The Ga_Al-C_N associate in aluminium nitride (charge 0, spin 1/2, about C1 symmetry, nucleus: Al with 3 N at 1.87 to 1.89 Å and 1 C at 2.04 Å, 2.04 Å from the atom with the most spin) was studied in HSE06 (remark: the isotropic part lacks core polarization), where its ²⁷Al isotropic hyperfine coupling constant equals 55.2 MHz and its ²⁷Al dipolar hyperfine coupling b (A∥ = a_iso + 2b) equals 18.9 MHz.
The Zn_Al-N_O associate in α-aluminium oxide (R-3c, no. 167) (charge -1, spin 1/2, about C1 symmetry, nucleus: Al with 5 O at 1.89 to 1.95 Å and 1 N at 1.94 Å, 1.94 Å from the atom with the most spin) was studied in DD-PBE0 on HSE06 geometries (remark: the isotropic part lacks core polarization), where its ²⁷Al isotropic hyperfine coupling constant equals -18.0 MHz and its ²⁷Al dipolar hyperfine coupling b (A∥ = a_iso + 2b) equals 1.20 MHz.